SrSn2Sb2 (R-3m), temperature: 300, doping: 20
functional: r2SCAN
calculated bandgap including spin-orbit coupling (negative if the bands overlap): -0.04 eV